Crystal & Space group & Theory & Remark & Net moment [μB/atom] \\
\hline
Sr3As2 & R-3c & SCAN & - & 0.00 \\
Ca3Ti2VN6 & P-3m1 & DFT-r2SCAN & the magnetic order is undecided & 0.08 \\